Simulation summary

crystal; symmetry; case; experimental value; method; remark; result
Ti2Si2S4TeSe3; -; sheet; -; PBE; -; D(E) averaged from about 0.2 eV below to about 0.2 eV above EF 0.267 states/eV per atom
Hf2NbTa2C5; Imm2; -; -; r2SCAN; -; D(E) averaged from about 0.2 eV below to about 0.2 eV above EF 0.289 states/eV per atom
TiNbCl6; Fm-3m; on the lattice of ZrNbCl6; -; RPBE; -; D(E) averaged from about 0.2 eV below to about 0.2 eV above EF 0.799 states/eV per atom
NbW3O8; -; sheet; -; PBEsol; -; D(E) averaged from about 0.2 eV below to about 0.2 eV above EF 0.111 states/eV per atom
CuHgO2; P3m1; -; -; RPBE; -; "D(E) averaged from about 0.2 eV below to about 0.2 eV above EF 0.915 states/eV per atom; average vF 1.670 10⁵ m/s"
Re3C; Cmcm; -; -; PBEsol; -; D(E) averaged from about 0.2 eV below to about 0.2 eV above EF 0.287 states/eV per atom
MgHgF3; Pm-3m; -; -; r2SCAN; -; D(E) averaged from about 0.2 eV below to about 0.2 eV above EF 0.448 states/eV per atom
HfTi2NiSi4; Pm; +1.5% biaxial strain in the (100) plane, other dimensions held; -; SCAN; -; D(E) averaged from about 0.2 eV below to about 0.2 eV above EF 0.538 states/eV per atom
NiSi2; Fm-3m; +2.4% uniaxial strain along [001]; -; PBE; -; "D(E) averaged from about 0.2 eV below to about 0.2 eV above EF 0.303 states/eV per atom; average vF 6.860 10⁵ m/s; strain energy 1.737 meV per atom; longitudinal stress in uniaxial tension (+) or compression (−) 1.862 GPa"
WMoN2; Pmm2; -3% biaxial strain in the (100) plane; -; PBE; doubtful: the k-mesh, or the interpolation on it, may be too coarse; D(E) averaged from about 0.2 eV below to about 0.2 eV above EF 0.521 states/eV per atom
RuRh; R-3m; -0.75% biaxial strain in the (11-20) plane; -; PBE; doubtful: the average over energy may be far from the value at the Fermi level itself, and can even change the other way; D(E) averaged from about 0.2 eV below to about 0.2 eV above EF 1.053 states/eV per atom
CuAgB2C2; P-3m1; -; -; PBEsol; -; D(E) averaged from about 0.2 eV below to about 0.2 eV above EF 0.181 states/eV per atom
Ta3Re7; P3m1; -; -; r2SCAN; -; D(E) averaged from about 0.2 eV below to about 0.2 eV above EF 0.842 states/eV per atom
LiB4Ge; Pmmm; -; -; PBE; -; D(E) averaged from about 0.2 eV below to about 0.2 eV above EF 0.245 states/eV per atom
Cu; Fm-3m; -; shear modulus 48.3 GPa (fcc), Young's modulus 129.8 GPa (isotropic), Poisson's ratio 0.33 (fcc, approximate), longitudinal speed of sound 4.6 km/s (commercially pure copper M2); PBE+D3(BJ); -; "D(E) averaged from about 0.2 eV below to about 0.2 eV above EF 0.299 states/eV per atom; average vF 10.94 10⁵ m/s; isotropic shear modulus μ (Hill approximation) 62.57 GPa; Young's modulus (Voigt–Reuss–Hill average) 166.9 GPa; Poisson's ratio (Hill) 0.334; speed of sound (longitudinal, polycrystalline) 5.216 km s⁻¹"
CdO; Fm-3m; -; -; PBEsol; -; "D(E) averaged from about 0.2 eV below to about 0.2 eV above EF 0.238 states/eV per atom; average vF 2.299 10⁵ m/s"
TiSi; Cmmm; -; -; LDA; -; "D(E) averaged from about 0.2 eV below to about 0.2 eV above EF 0.544 states/eV per atom; average vF 4.542 10⁵ m/s"
TiCuW2; R3m; -; -; LDA; -; D(E) averaged from about 0.2 eV below to about 0.2 eV above EF 1.061 states/eV per atom
WMoCuAl5; P4/mmm; +2.25% shear strain between [110] and [001]; -; PBEsol; -; "D(E) averaged from about 0.2 eV below to about 0.2 eV above EF 0.118 states/eV per atom; strain energy 2.539 meV per atom; stress in shear 2.508 GPa"
CoPt2NiSi4; Pm; -; -; r2SCAN; -; D(E) averaged from about 0.2 eV below to about 0.2 eV above EF 0.278 states/eV per atom
CoPtCu2; Pmmm; -; -; r2SCAN; -; "D(E) averaged from about 0.2 eV below to about 0.2 eV above EF 0.631 states/eV per atom; average vF 3.801 10⁵ m/s; spin polarization near EF -60.31 %; maximum local spin moment 2.064 Bohr magnetons"
α-ZrSi; -; +3% biaxial strain in the (001) plane; -; PBE; -; "D(E) averaged from about 0.2 eV below to about 0.2 eV above EF 0.274 states/eV per atom; strain energy 27.51 meV per atom; average in-plane stress (tensile positive) 7.842 GPa"
rock-salt InSb; -; -; -; PBE; -; "D(E) averaged from about 0.2 eV below to about 0.2 eV above EF 0.625 states/eV per atom; average vF 10.04 10⁵ m/s"
B2 AgZn; -; -; -; revPBE; -; "D(E) averaged from about 0.2 eV below to about 0.2 eV above EF 0.249 states/eV per atom; average vF 14.96 10⁵ m/s"
LiMgPt4; P-6; -; -; PBEsol; -; D(E) averaged from about 0.2 eV below to about 0.2 eV above EF 0.469 states/eV per atom
face-centered cubic Pd; -; -; shear modulus 43 GPa (polycrystal), Young's modulus 112 GPa (fcc, 298 K), C11 227 GPa (cubic, single crystal, 298 K, adiabatic), C12 176.1 GPa (0 K, adiabatic); PBE+SOC; -; "D(E) averaged from about 0.2 eV below to about 0.2 eV above EF 2.172 states/eV per atom; average vF 2.656 10⁵ m/s; isotropic shear modulus μ (Hill approximation) 43.09 GPa; Young's modulus (Voigt–Reuss–Hill average) 118.9 GPa; c11 192.6 GPa; c12 151.6 GPa"
TiNbAl6; Cmmm; -1.5% uniaxial strain along [100], other dimensions held; -; PBEsol; -; "D(E) averaged from about 0.2 eV below to about 0.2 eV above EF 0.305 states/eV per atom; strain energy 3.596 meV per atom; longitudinal stress in uniaxial tension (+) or compression (−) -4.910 GPa"
1T-TiSe2; P-3m1; -; -; r2SCAN+rVV10; -; "D(E) averaged from about 0.2 eV below to about 0.2 eV above EF 0.199 states/eV per atom; average vF 3.415 10⁵ m/s"
rock-salt SnAs; Fm-3m; -; -; LDA; -; "D(E) averaged from about 0.2 eV below to about 0.2 eV above EF 0.327 states/eV per atom; average vF 14.58 10⁵ m/s"
Ni2OSI2; Pmm2; on the lattice of Ni2OSBr2; -; optB88-vdW; -; D(E) averaged from about 0.2 eV below to about 0.2 eV above EF 0.657 states/eV per atom
NbRe3; Cmmm; -; -; PBEsol; -; "D(E) averaged from about 0.2 eV below to about 0.2 eV above EF 0.968 states/eV per atom; average vF 5.220 10⁵ m/s"
In2O2Te; I4/mmm; -; -; PBE; -; D(E) averaged from about 0.2 eV below to about 0.2 eV above EF 0.216 states/eV per atom